Computed values

- Σ5 (310)[001] symmetric tilt coincidence-site-lattice boundary in CsCl-type IrAl with Ru occupying the Al site, substituting for Al 1.3 Å from the boundary plane, one solute atom per 0.85 nm²: DFT-r2SCAN (remark: not checked against measurements) segregation energy from a substitutional site in bulk IrAl (negative if bound) -1.28 eV